First-principles data

At the r2SCAN level, silver diffusing by the vacancy mechanism in TaN (space group P-62m, No. 189) (substitutional on the Ta site, paired with V_Ta) (remark: not checked against measurements; activation energies built on it missed their lab check) shows a migration energy along [001] of 4.34 eV, an upper bound on the barrier to 3D long-range migration, Em of 5.90 eV and a highest saddle-point energy for solute jumps, relative to the most stable solute–vacancy pair of 4.34 eV.
According to HSE06, the F_O–N_O pair in zircon-type ZrSiO4 (charge -1, spin 1/2, about Cs symmetry, nucleus: Zr with 7 O at 2.15 to 2.32 Å and 1 F at 2.26 Å, with the most spin) (remark: hardly checked against measurements for such a metal; this charge is never the stable one; much of the isotropic part may be the PAW potential's error; the isotropic part is numerically unsure by about 3 MHz; the orbital term is left out, and may be large; the isotropic part lacks core polarization) has an isotropic component of the ⁹¹Zr hyperfine tensor of 171 MHz.